compound; symmetry; system; functional; formation energy of ionized Cu at the VBM [eV]
trigonal GeMo2Te4Cl2; P-3m1, #164; Cu_Ge; derived from HSE06, and from a hydrogen-like model (on r2SCAN+rVV10's band mass), and from the study of a defect (r2SCAN+rVV10, against HSE06's band edges); -1.00